We ran HISS on near-interface V_Al, Si3N4 on the polar faces of Al0.25Ga0.75N (5.8 Å into the Al0.25Ga0.75N from interface 1, the metal face, (0001), of Al0.25Ga0.75N against Si3N4, site bonded to 4 N) (remark: one site in one model; a metastable level in HSE06; the defect moves or rebonds away from this site; the same calculation in HSE06 missed its lab check) and found that its +3/+2 trap level above the Al0.25Ga0.75N valence band edge is 1.70 eV.